DFT results

diamond cubic Si, substitutional gold complexed with substitutional boron, charge +1, spin 1/2, about C3v symmetry, nucleus: Si with 4 Si at 2.35 to 2.38 Å, 7.92 Å from the atom with the most spin, mean of 3 alike | PBEsol on HSE06 geometries (remark: sensitive to the k-mesh; rough, as it's sensitive to the k-mesh; the isotropic part lacks core polarization) | ²⁹Si a_iso -3.28 MHz | b(²⁹Si) (A∥ = a + 2b) -1.25 MHz